Cd1 S1 (P-6m2)
functional: LDA
avg. Fermi velocity v_F: 4.420 10⁵ m/s
E − E_ZB: 288.4 meV/atom

Ag1 In1 Sn1 (Cm), +2% biaxial strain in the (010) plane, other dimensions held
functional: GGA-PBE
remark: doubtful
avg. Fermi velocity v_F: 9.584 10⁵ m/s
elastic strain energy: 5.121 meV/atom

AuCu3-type ScIn3, -3.6% uniaxial strain along [111]
functional: GGA-PBE
remark: doubtful
avg. Fermi velocity v_F: 5.693 10⁵ m/s

L12 Fe3Ni (Pm-3m), -3.6% biaxial strain in the (111) plane
functional: GGA-PBEsol
remark: doubtful
avg. Fermi velocity v_F: 2.428 10⁵ m/s
elastic strain energy: 42.29 meV/atom

CeMg (Pm-3m)
functional: GGA-PBE
avg. Fermi velocity v_F: 0.961 10⁵ m/s

ZrN (P63/mmc), +2.25% shear strain between [11-20] and [0001]
functional: GGA-PBE
remark: doubtful
avg. Fermi velocity v_F: 4.640 10⁵ m/s

Ni1 W2 (Fm-3m)
functional: GGA-PBE
remark: doubtful
avg. Fermi velocity v_F: 3.521 10⁵ m/s

hcp Ni (P63/mmc)
functional: GGA-PBEsol
remark: doubtful
avg. Fermi velocity v_F: 1.945 10⁵ m/s

L12 PdCu3
functional: r²SCAN
remark: doubtful
avg. Fermi velocity v_F: 6.776 10⁵ m/s

Ag1 Pb3 (Pm-3m)
functional: LDA
remark: doubtful
avg. Fermi velocity v_F: 5.446 10⁵ m/s

La2 N1 P1 (R-3m), -3% biaxial strain in the (0001) plane
functional: GGA-PBE
avg. Fermi velocity v_F: 3.507 10⁵ m/s
elastic strain energy: 21.77 meV/atom
direction-averaged in-plane stress σ_ip (positive for tension): -5.063 GPa

Ag1 Au2 Ni1 (F-43m)
functional: LDA
avg. Fermi velocity v_F: 6.299 10⁵ m/s

quaternary Heusler RuFeCoSi
functional: GGA-PBEsol
avg. Fermi velocity v_F: 3.097 10⁵ m/s
Hill shear modulus: 101.0 GPa
Young's modulus (Voigt–Reuss–Hill average): 266.7 GPa
C11: 344.6 GPa
C12: 198.0 GPa
C44: 125.3 GPa

Si2 Ta1 Zr1 (R-3m), +1% biaxial strain in the (0001) plane
functional: GGA-PBEsol
remark: doubtful
avg. Fermi velocity v_F: 5.296 10⁵ m/s

ordered AlP0.5As0.5 (R-3m)
functional: revPBE+D3(BJ)
remark: doubtful
avg. Fermi velocity v_F: 8.123 10⁵ m/s

Al1 Ni1 (P63/mmc)
functional: LDA
remark: doubtful
avg. Fermi velocity v_F: 6.006 10⁵ m/s

ordered Ga0.5Al0.5 (Pm-3m)
functional: LAK
remark: doubtful
avg. Fermi velocity v_F: 15.68 10⁵ m/s

Co2 Ni1 Pt1 (P3m1)
functional: GGA-PBEsol
avg. Fermi velocity v_F: 3.603 10⁵ m/s
spin polarization near E_F: -60.84 %
maximum atom-resolved spin moment: 1.845 Bohr magnetons

L12 LuAl3 (Pm-3m), -1% biaxial strain in the (001) plane
functional: GGA-PBEsol
remark: doubtful
avg. Fermi velocity v_F: 7.180 10⁵ m/s

C1 W1 (P63mc), on the lattice of WN
functional: GGA-PBEsol
avg. Fermi velocity v_F: 3.892 10⁵ m/s

As1 Nb1 P1 Ta1 (Imm2), +1.5% biaxial strain in the (001) plane, other dimensions held
functional: r²SCAN
avg. Fermi velocity v_F: 3.542 10⁵ m/s
elastic strain energy: 10.52 meV/atom
direction-averaged in-plane stress σ_ip (positive for tension): 6.706 GPa

Ag1 Bi2 (R-3m)
functional: AM05
remark: doubtful
avg. Fermi velocity v_F: 11.25 10⁵ m/s

O3 Tc1 (Pm-3m)
functional: GGA-PBE
avg. Fermi velocity v_F: 7.365 10⁵ m/s
Hill shear modulus: 117.0 GPa
Young's modulus (Voigt–Reuss–Hill average): 296.4 GPa
C11: 533.2 GPa
C12: 51.29 GPa
C44: 68.75 GPa

Tl3 Y1 (Pm-3m), on the lattice of YIn3
functional: r²SCAN
remark: doubtful
avg. Fermi velocity v_F: 7.830 10⁵ m/s